Simulation summary

At the DFT-r2SCAN level, Bi2GaIn6(100) surface [No. 12] (9.2 Å thin film) shows a surface energy γ of 0.27 J/m^2. According to r2SCAN+SOC, Bi2Ca2Sr2S(100) surface [No. 139] (12.9 Å thin film) (remark: doubtful: it includes the strain energy of another functional's geometry) has a surface energy γ of 0.63 J/m^2. According to vdW-DF-C09, the (10-10) surface of LuIrAl [P-62m] (17.9 Å film) (remark: doubtful: it includes the strain energy of another functional's geometry) has a surface energy γ of 2.08 J/m^2. At the WC level, vanadium dioxide(110) surface [No. 63] (9.3 Å thin film) (remark: doubtful: it includes the strain energy of another functional's geometry) shows a surface energy γ of 1.21 J/m^2. At the DFT-HSE06 level, the (100) surface of CdHgZnS3 [P21] (12.0 Å film) shows a surface energy γ of 0.29 J/m^2. At the DFT-r2SCAN level, RuTaSi(010) surface [No. 62] (5.8 Å thin film) shows a surface energy γ of 3.00 J/m^2. According to PET-OMat-S (machine-learned potential), Rh2Mo(100) surface [No. 62] (4.7 Å thin film) has a surface energy γ of 2.45 J/m^2. At the DFT-PBEsol level, Al4Ga4Mg5(100) surface [No. 87] (7.7 Å thin film) shows a surface energy γ of 0.93 J/m^2. At the EAM (force field) level, CuCo2Ti3(110) surface [No. 123] (6.3 Å thin film) shows a surface energy γ of 1.67 J/m^2. According to DFT-PBEsol, MoTaN2(11-20) surface [No. 187] (5.7 Å thin film) has a surface energy γ of 2.68 J/m^2. At the MS0 level, CuAuSeS3(001) surface [No. 11] (22.9 Å thin film) (remark: doubtful: it includes the strain energy of another functional's geometry) shows a surface energy γ of 0.17 J/m^2. According to DFT-r2SCAN, SnAuTm(110) surface [No. 216] (4.7 Å thin film) has a surface energy γ of 0.90 J/m^2. At the DFT-PBEsol level, In5TiSc4(110) surface [No. 123] (6.6 Å thin film) shows a surface energy γ of 1.17 J/m^2. At the MS1 level, RhLaP(11-20) surface [No. 194] (6.1 Å thin film) (remark: doubtful: it includes the strain energy of another functional's geometry) shows a surface energy γ of 1.34 J/m^2. According to PET-MAD-S 1.6 (machine-learned potential), Pt2GeBi(010) surface [No. 57] (7.3 Å thin film) has a surface energy γ of 0.77 J/m^2. According to DFT-r2SCAN, Ag4Au(001) surface [No. 139] (10.3 Å thin film) has a surface energy γ of 1.01 J/m^2. At the DFT-HSE06 level, Nb3TaO8(001) surface [No. 71] (3.5 Å thin film) (remark: doubtful: it includes the strain energy of another functional's geometry) shows a surface energy γ of 1.27 J/m^2. According to DFT-PBEsol, Zn4Ag4Au(110) surface [No. 139] (6.2 Å thin film) has a surface energy γ of 1.12 J/m^2. According to DFT-PBEsol, YLaGeSe(11-20) surface [No. 160] (8.4 Å thin film) has a surface energy γ of 1.19 J/m^2. According to DFT-r2SCAN, PbAgAsS3(001) surface [No. 14] (3.6 Å thin film) has a surface energy γ of 0.22 J/m^2. According to DFT-r2SCAN, rubidium pentafluoroantimonate(001) surface [No. 63] (16.9 Å thin film) has a surface energy γ of 0.29 J/m^2. According to DFT-PBEsol, the (001) surface of Li2O [P42/mnm] (18.4 Å film) has a surface energy γ of 1.22 J/m^2. At the DFT-PBEsol level, zinc cyanamide(110) surface [No. 122] (15.5 Å thin film) shows a surface energy γ of 0.37 J/m^2. At the DFT-PBEsol level, AuCoBaP(100) surface [No. 129] (7.6 Å thin film) shows a surface energy γ of 0.95 J/m^2. At the PET-OMAD-S (machine-learned potential) level, AgPt8(100) surface [No. 139] (5.0 Å thin film) shows a surface energy γ of 2.27 J/m^2. At the GAM level, Sn5In2(100) surface [No. 71] (6.7 Å thin film) (remark: doubtful: it includes the strain energy of another functional's geometry) shows a surface energy γ of 0.17 J/m^2. At the DFT-PBEsol level, the (100) surface of Pb2SnS3 [Immm] (8.3 Å film) shows a surface energy γ of 0.30 J/m^2. According to PET-OMat-S (machine-learned potential), the (110) surface of Hf2CrIn [P4/mmm] (9.2 Å film) has a surface energy γ of 1.68 J/m^2. At the DFT-PBEsol level, In2PtRhBa(100) surface [No. 129] (4.6 Å thin film) shows a surface energy γ of 0.85 J/m^2. At the r2SCAN+SOC level, PdCeSb(11-20) surface [No. 194] (4.6 Å thin film) (remark: doubtful: it includes the strain energy of another functional's geometry) shows a surface energy γ of 1.02 J/m^2. At the PET-OMat-S (machine-learned potential) level, Al3InP4(010) surface [No. 8] (9.8 Å thin film) shows a surface energy γ of 0.70 J/m^2. At the HSEsol level, the (111) surface of Ir2Si [Fm-3m] (12.9 Å film) (remark: doubtful: it includes the strain energy of another functional's geometry) shows a surface energy γ of 2.47 J/m^2.